DFT results

TiRhInO5 [P1, No. 1] by r2SCAN → volume per atom 12 Å^3/atom
SnZnP2 [P-4m2, No. 115] by r2SCAN → volume per atom 23 Å^3/atom